{"formula": "SrWSiN4", "sg": "#1", "xc": "r2SCAN meta-GGA", "modulus of rigidity [GPa]": 51, "modulus of elasticity in tension [GPa]": 128}
{"formula": "PbPt2Al4O11", "sg": "P63mc", "xc": "r2SCAN meta-GGA", "modulus of rigidity [GPa]": 97.3, "modulus of elasticity in tension [GPa]": 247}
{"formula": "Ag2Cu4Ta2TeSe7", "sg": "Cm", "xc": "r²SCAN+rVV10", "modulus of rigidity [GPa]": 19, "modulus of elasticity in tension [GPa]": 47}
{"formula": "Pb6ZrO8", "sg": "#14", "xc": "r2SCAN meta-GGA", "modulus of rigidity [GPa]": 16, "modulus of elasticity in tension [GPa]": 40}
{"formula": "ZrTi3N3", "sg": "#8", "xc": "DFT (PBEsol)", "modulus of rigidity [GPa]": 130, "modulus of elasticity in tension [GPa]": 327}
{"formula": "Si3P4", "sg": "#11", "xc": "r2SCAN meta-GGA", "modulus of rigidity [GPa]": 16, "modulus of elasticity in tension [GPa]": 38}
{"formula": "NaLi7Cu4Pb2Sn2", "sg": "#111", "xc": "r2SCAN meta-GGA", "modulus of rigidity [GPa]": 32, "modulus of elasticity in tension [GPa]": 80}
{"formula": "GeAsTe3", "sg": "P21/m", "xc": "r²SCAN+rVV10", "modulus of rigidity [GPa]": 16, "modulus of elasticity in tension [GPa]": 41}